Simulation summary

r²SCAN gives MoGaAl (Cmcm, orthorhombic) a cell volume per atom of 15.0 A^3/atom.

r²SCAN gives the (001) PrCoGe2 surface (Cmcm, orthorhombic) a surface energy σ of 1.10 J m⁻².

r²SCAN predicts that Ru8B3 (P63/mmc) has a ρ of 10.67 g/cm3, an E_hull (compound itself excluded from the hull) of 118 meV atom⁻¹, an E_coh of 6.34 eV/atom and a D(E_F) of 0.60 per eV per atom.

r²SCAN gives the (110) surface of PdBi (Cmc21) an electron work function of 4.30 eV.

r²SCAN predicts that Sc2Hf2ZrSi3 (Cmcm, orthorhombic) has a cell volume per atom of 19.0 A^3/atom.

r²SCAN predicts that the (0001) Mn2FeRh3 surface (P-3m1, trigonal) has an electron work function of 4.11 eV.

In the lab, HfTiO4 (Pbcn) shows a density of 7.21 g/cm³. r²SCAN predicts that HfTiO4 (C2/m, monoclinic) has a ρ of 6.34 g/cm3, an E_hull (compound itself excluded from the hull) of 33 meV atom⁻¹ and an E_coh of 7.27 eV/atom.

r²SCAN gives CaMg2N2 (P-3m1, trigonal) (face: (0 0 1)) an area fraction of {0001} facets in the Wulff shape of 22 %.